{"compound": "WSeTe", "space_group": "P63mc", "system": "sheet, 3 layers", "method": "PBE+rVV10L", "remark": "doubtful", "IP [eV]": 5.34}
{"compound": "RbNaHI", "space_group": "P4mm", "method": "DFT-LDA", "calculated widest band gap in the vicinity of the Fermi level [eV]": 3.304, "calculated occupied-unoccupied gap [eV]": 3.304}
{"compound": "3C-carborundum", "space_group": "F4̄3m", "method": "PBE0@PBE", "calculated bandgap [eV]": 2.89, "expt.": "band gap = 2.3 eV (3C, indirect)"}
{"compound": "lanthanum monoxide (LaO)", "space_group": "Fm3̄m", "system": "(110) slab, d_slab = 7.2 Å", "method": "PBE+D3", "E_vac − E_F [eV]": 2.36}
{"compound": "L10 MnGa", "system": "(110) slab, d_slab = 11.3 Å", "method": "DFT-LDA", "magnetic moment per atom [μB/atom]": 1.41}
{"compound": "Hf₂ZrTi₂N₅", "space_group": "Imm2", "system": "(010) slab, d_slab = 6.6 Å", "method": "DFT (PBEsol)", "calculated bandgap [eV]": 0.00}
{"compound": "TaWC", "space_group": "P3m1", "system": "(112̄0) slab, d_slab = 7.7 Å", "method": "DFT (PBEsol)", "surface formation energy [J m⁻²]": 3.82}
{"compound": "InGaSeTe", "space_group": "R3m", "system": "N substituting for Se, +1% biaxial strain in the (0001) plane (indexed on the ordered cell), 1 in 7", "method": "HSE06 hybrid DFT", "calculated widest band gap in the vicinity of the Fermi level [eV]": 0.554, "calculated occupied-unoccupied gap [eV]": 0.000, "M_tot per cell [Bohr magnetons]": 1, "max. atomic spin moment m_s [Bohr magnetons]": 0.121}
{"compound": "Al4AsP3", "space_group": "P-43m", "method": "DFT (PBEsol)", "E_form [eV atom⁻¹]": -0.54}
{"compound": "TiSSe", "space_group": "P6₃mc", "method": "PET-OMat-S (machine-learned potential)", "remark": "doubtful: it includes the strain energy of another functional's geometry", "E_form [eV atom⁻¹]": -1.18}
{"compound": "Ga₁₃C₂", "system": "(0001) film, ~12 Å thick, outermost Ga replaced by Sn", "method": "DFT (PBEsol)", "D(E) averaged from about 0.2 eV below to about 0.2 eV above E_F [states/eV per atom]": 0.477}
{"compound": "MoWIr₂O₈", "space_group": "P1̄", "method": "TPSS", "D(E) averaged from about 0.4 eV below to about 0.4 eV above E_F [states/eV per atom]": 0.369, "spin polarization around the Fermi energy [%]": 21.49, "max. atomic spin moment m_s [Bohr magnetons]": 1.121}
{"compound": "CuPt-type InAlP₂", "system": "Sn substituting for P (next to 3 Al and 1 In), substituted fraction x = 1/14", "method": "DFT (PBEsol)", "lattice constant a [angstrom]": 4.055, "cell length c [angstrom]": 19.68, "average distance from the dopant site to its 4 nearest neighbors [angstrom]": 2.665, "relative change in volume per atom [%]": 2.466}
{"compound": "TiTaSi₄", "space_group": "C2/m", "system": "(110) slab, d_slab = 10.2 Å", "method": "DFT (PBEsol)", "D(E) averaged from about 0.2 eV below to about 0.2 eV above E_F [states/eV per atom]": 0.497}
{"compound": "SnGeTe₂", "space_group": "Cm", "system": "(010) slab, d_slab = 8.6 Å", "method": "DFT (PBEsol)", "surface formation energy [J m⁻²]": 0.31}
{"compound": "BiSbSTe₂", "system": "sheet", "method": "HSEsol", "remark": "doubtful", "CBM depth below vacuum [eV]": 4.01}